Simulation summary

cubic BaCu13 [Fm-3c]
functional: r2SCAN meta-GGA
free-carrier plasma frequency: 5.12 eV
RMS Fermi velocity: 6.34 ×10⁵ m/s
electrical resistivity times electron MFP: 12.6 ×10⁻¹⁶ Ω m²